Calculated properties

the aqueous oxidation of the Si-H bond of Si(OH)-H on an edge of a ten-atom cage cut from silicon and capped with H, as on a (100) face (a cluster model of silicon) by ClO⁻, 3 further explicit waters, etchant at 1 mol/L, multistep oxidation / r²SCAN-D4/SMD//B3LYP-D4 (remark: this method missed its lab check; the change with temperature is unreliable; only the oxidant's O transfer was searched, and its Cl transfer may be much faster) / log10 k (Eyring, per bond, k in s⁻¹, 80 °C, 1 M etchant) 6.6
the aqueous cleavage of the Zr-N bond of ZrF3-NHZr(OH)3 (a cluster model of the oxidised surface of a nitride of Zr) by OH⁻, 3 further explicit waters, etchant at 1 mol/L, hydrolysis / PBE0-D3(BJ)/SMD//B3LYP-D4 (remark: this method missed its lab check; the change with temperature is unreliable; the metal has fewer neighbors than in many solids, so may react far more easily than its film; the metal may hold too few waters; ωB97M-V's barriers on metals are below measured ones; forms with a further bridge, which can be much lower, were left out) / log10 k (Eyring, per bond, k in s⁻¹, 80 °C, 1 M etchant) 2.6
the aqueous cleavage of the Sc-O bond of Sc(OH)F(H2O)-OSc(OH)2(H2O) (a cluster model of Sc2O3) by HF with H3O⁺, 3 further explicit waters, etchant at 1 mol/L, its parts already together, a path on which the metal first binds the new group / LC-ωPBE-D3(BJ)/SMD//B3LYP-D4 (remark: this method missed its lab check; the change with temperature is unreliable; another path, with a much lower barrier, may be taken instead; the metal has fewer neighbors than in many solids, so may react far more easily than its film; the metal may hold too few waters; ωB97M-V's barriers on metals are below measured ones; forms with a further bridge, which can be much lower, were left out) / log10(k_Eyring/s⁻¹) per bond at 80 °C with 1 mol/L pre-associated etchant 6.4
Mo-N bond breaking by aqueous HCl etchant on surface-oxidized Mo nitride (surface cluster model MoO2(OH)-NHMoO2OH), 3 further explicit waters, etchant at 1 mol/L, its parts already together, a path on which the metal first binds the new group / r²SCAN-D4/SMD//B3LYP-D4 (remark: this method missed its lab check; the change with temperature is unreliable; the metal has fewer neighbors than in many solids, so may react far more easily than its film; the metal may hold too few waters; ωB97M-V's barriers on metals are below measured ones; forms with a further bridge, which can be much lower, were left out) / log10(k_Eyring/s⁻¹) per bond at 80 °C with 1 mol/L pre-associated etchant 9.6
aqueous-phase Si–C scission by HF2⁻ in the SiF3-CH2CH2SiH3 cluster model of SiC or SiCO, 3 further explicit waters, etchant at 1 mol/L, associative path / LC-ωPBE-D3(BJ)/SMD//B3LYP-D4 (remark: this method missed its lab check; the change with temperature is unreliable; B3LYP-D4 and ωB97M-V disagree, so the saddle may be misplaced) / log10 k (Eyring, per bond, k in s⁻¹, 80 °C, 1 M etchant) -6.0
SiH2(GeH3)-GeH3 + H2O2 reaction in water (Si–Ge bond oxidation, cluster model of SiGe), 2 further explicit waters, etchant at 1 mol/L, multistep oxidation / LC-ωPBE-D3(BJ)/SMD//B3LYP-D4 (remark: this method missed its lab check; the change with temperature is unreliable; ωB97M-V's barriers for Ge and SiGe are far above those from measured etch rates) / log10 k (Eyring, per bond, k in s⁻¹, 80 °C, 1 M etchant) -10.6
the aqueous cleavage of the In-P bond of In(OH)2(H2O)-PH2 (a cluster model of InP) by HF, 4 further explicit waters, etchant at 1 mol/L, a path on which the metal first binds the new group / PBE0-D3(BJ)/SMD//B3LYP-D4 (remark: this method missed its lab check; the change with temperature is unreliable; the metal has fewer neighbors than in many solids, so may react far more easily than its film; the metal may hold too few waters; ωB97M-V's barriers on metals are below measured ones) / log10 k (Eyring, per bond, k in s⁻¹, 80 °C, 1 M etchant) 1.6
the aqueous cleavage of the Si-O bond of Si(OH)2F-OSiH3 (a cluster model of SiO2) by water, 6 further explicit waters, in pure water, associative path / ωB97M-V/C-PCM//B3LYP-D4 (remark: this method missed its lab check; the change with temperature is unreliable) / log10 of the Eyring rate constant per bond (s⁻¹) in pure water at 80 °C 3.0 / log10 of the Eyring rate constant per bond (s⁻¹) in pure water at 160 °C 2.8
In(OH)2(H2O)-AsH2 + H2O2 reaction in water (In–As bond oxidation, cluster model of InAs), 3 further explicit waters, etchant at 1 mol/L, multistep oxidation / PBE0-D3(BJ)/SMD//B3LYP-D4 (remark: this method missed its lab check; the change with temperature is unreliable; the metal has fewer neighbors than in many solids, so may react far more easily than its film; the metal may hold too few waters; ωB97M-V's barriers on metals are below measured ones) / log10 k (Eyring, per bond, k in s⁻¹, 80 °C, 1 M etchant) -2.4
the aqueous cleavage of the Si-O bond of Si(OH)3-OSi(OH)3 (a cluster model of SiO2) by HF, 2 further explicit waters, etchant at 1 mol/L, associative path / DLPNO-CCSD(T)/CBS//B3LYP-D4 plus ωB97M-V/SMD solvation (remark: this method missed its lab check; the change with temperature is unreliable) / log10 k (Eyring, per bond, k in s⁻¹, 80 °C, 1 M etchant) 0.9
the aqueous cleavage of the Si-N bond of Si(OSiH3)(NH2)2-NHSiH3 (a cluster model of silicon oxynitride) by H3PO4 with H3O⁺, 3 further explicit waters, etchant at 1 mol/L, its parts already together, associative path / ωB97M-V/C-PCM//B3LYP-D4 (remark: this method missed its lab check; the change with temperature is unreliable; probably overstates the barrier, as another protonated group would leave first; ωB97M-V's Si-N barriers are far below those from measured etch rates) / log10(k_Eyring/s⁻¹) per bond at 80 °C with 1 mol/L pre-associated etchant 5.7 / log10(k_Eyring/s⁻¹) per bond at 160 °C with 1 mol/L pre-associated etchant 6.9
Si–Si bond breaking by F⁻ attack on Si(SiH3)F2-SiH3 in water (cluster model for Si), 6 further explicit waters, etchant at 1 mol/L, associative path / r²SCAN-D4/SMD//B3LYP-D4 (remark: this method missed its lab check; the change with temperature is unreliable) / log10 k (Eyring, per bond, k in s⁻¹, 80 °C, 1 M etchant) 3.8
the aqueous cleavage of the Si-Ge bond of SiH2(GeH3)-GeH3 (a cluster model of SiGe) by water, 2 further explicit waters, in pure water, direct path with no adduct / PBE0-D3(BJ)/SMD//B3LYP-D4 (remark: this method missed its lab check; the change with temperature is unreliable; rough, as its top isn't a saddle; ωB97M-V's barriers for Ge and SiGe are far above those from measured etch rates) / log10 of the Eyring rate constant per bond (s⁻¹) in pure water at 80 °C -8.0 / log10 of the Eyring rate constant per bond (s⁻¹) in pure water at 160 °C -5.6
H3PO4-assisted hydrolysis of the Si–O bond in Si(OH)3-OTi(OH)3 (titanium silicate cluster model) in aqueous solution, 3 further explicit waters, etchant at 1 mol/L, associative path / r²SCAN-D4/SMD//B3LYP-D4 (remark: this method missed its lab check; the change with temperature is unreliable; the metal has fewer neighbors than in many solids, so may react far more easily than its film; the metal may hold too few waters; forms with a further bridge, which can be much lower, were left out) / log10 k (Eyring, per bond, k in s⁻¹, 80 °C, 1 M etchant) 0.5 / log10 k (Eyring, per bond, k in s⁻¹, 160 °C, 1 M etchant) 2.8
the aqueous cleavage of the Si-N bond of SiF3-N(SiH3)2 (a cluster model of silicon nitride) by OH⁻, 2 further explicit waters, etchant at 1 mol/L, associative path / ωB97M-V/C-PCM//B3LYP-D4 (remark: this method missed its lab check; the change with temperature is unreliable; ωB97M-V's Si-N barriers are far below those from measured etch rates) / log10 k (Eyring, per bond, k in s⁻¹, 80 °C, 1 M etchant) 0.8
aqueous Si-O scission with OH⁻ as the etching species (Si(OSiH3)(OH)2-OSiH3 cluster for SiO2), 1 further explicit water, etchant at 1 mol/L, associative path / LC-ωPBE-D3(BJ)/SMD//B3LYP-D4 (remark: this method missed its lab check; the change with temperature is unreliable; with so few waters the barrier may be far off) / log10 k (Eyring, per bond, k in s⁻¹, 80 °C, 1 M etchant) 4.7
Ge-N bond breaking by aqueous HCl etchant on surface-oxidized Ge nitride (surface cluster model GeF3-NH2), 3 further explicit waters, etchant at 1 mol/L, its parts already together, associative path / ωB97M-V/C-PCM//B3LYP-D4 (remark: this method missed its lab check; the change with temperature is unreliable) / log10(k_Eyring/s⁻¹) per bond at 80 °C with 1 mol/L pre-associated etchant -0.5
breaking of the Ta-O bond in a cluster model of Ta2O5, TaO(OH)2-OTaO(OH)2, by aqueous H2O2 along a pathway that preserves the latter's O-O bond, 3 further explicit waters, etchant at 1 mol/L, a path on which the metal first binds the new group / PBE0-D3(BJ)/SMD//B3LYP-D4 (remark: this method missed its lab check; the change with temperature is unreliable; the metal has fewer neighbors than in many solids, so may react far more easily than its film; the metal may hold too few waters; ωB97M-V's barriers on metals are below measured ones; forms with a further bridge, which can be much lower, were left out) / log10 k (Eyring, per bond, k in s⁻¹, 80 °C, 1 M etchant) 2.5
aqueous oxidation of the Si-H bond of Si-H on the dimer of a nine-atom cage cut from Si(100) and capped with H (a cluster model of silicon) by peracetic acid with HF, 3 further explicit waters, etchant at 1 mol/L, its parts already together, one-step oxidation / LC-ωPBE-D3(BJ)/SMD//B3LYP-D4 (remark: this method missed its lab check; the change with temperature is unreliable) / log10(k_Eyring/s⁻¹) per bond at 80 °C with 1 mol/L pre-associated etchant -10.8
B–N bond breaking in the BN model cluster B(NH2)(OH)–NHB(NH2)2 by HF in water, 3 further explicit waters, etchant at 1 mol/L, associative path / LC-ωPBE-D3(BJ)/SMD//B3LYP-D4 (remark: this method missed its lab check; the change with temperature is unreliable; probably overstates the barrier, as another protonated group would leave first) / log10 k (Eyring, per bond, k in s⁻¹, 80 °C, 1 M etchant) 5.9
water-induced Ta–O bond scission in aqueous TaO(OH)2-OTaO(OH)2 (a molecular model of Ta2O5), 1 further explicit water, in pure water, hydrolysis / ωB97M-V/C-PCM//B3LYP-D4 (remark: this method missed its lab check; the change with temperature is unreliable; rough, as its top isn't a saddle; the metal has fewer neighbors than in many solids, so may react far more easily than its film; the metal may hold too few waters; ωB97M-V's barriers on metals are below measured ones; forms with a further bridge, which can be much lower, were left out) / log10 of the Eyring rate constant per bond (s⁻¹) in pure water at 80 °C -0.8 / log10 of the Eyring rate constant per bond (s⁻¹) in pure water at 160 °C 1.5
aqueous cleavage of the Zn-O bond of Zn(OH)(H2O)2-OZn(OH)(H2O)2 (a cluster model of an oxide of In, Ga, Zn or Sn, such as IGZO or ITO) by Cl⁻, 3 further explicit waters, etchant at 1 mol/L, a path on which the metal first binds the new group / LC-ωPBE-D3(BJ)/SMD//B3LYP-D4 (remark: this method missed its lab check; the metal has fewer neighbors than in many solids, so may react far more easily than its film; the metal may hold too few waters; ωB97M-V's barriers on metals are below measured ones; forms with a further bridge, which can be much lower, were left out) / log10 k (Eyring, per bond, k in s⁻¹, 25 °C, 1 M etchant) 4.7
the aqueous oxidation of the Ge-Si bond of Ge(SiH3)2(OH)-SiH3 (a cluster model of SiGe) by H2O2 with NH3, 3 further explicit waters, etchant at 1 mol/L, its parts already together, multistep oxidation / r²SCAN-D4/SMD//B3LYP-D4 (remark: this method missed its lab check; the change with temperature is unreliable; ωB97M-V's barriers for Ge and SiGe are far above those from measured etch rates) / log10(k_Eyring/s⁻¹) per bond at 80 °C with 1 mol/L pre-associated etchant 5.5
F⁻-induced Y–O bond scission in the Y2O3 model cluster Y(OH)2(H2O)-OY(OH)2(H2O) in water, 3 further explicit waters, etchant at 1 mol/L, a path on which the metal first binds the new group / r²SCAN-D4/SMD//B3LYP-D4 (remark: this method missed its lab check; the change with temperature is unreliable; rough, as its top isn't a saddle; the metal has fewer neighbors than in many solids, so may react far more easily than its film; the metal may hold too few waters; ωB97M-V's barriers on metals are below measured ones; forms with a further bridge, which can be much lower, were left out) / log10 k (Eyring, per bond, k in s⁻¹, 80 °C, 1 M etchant) 8.7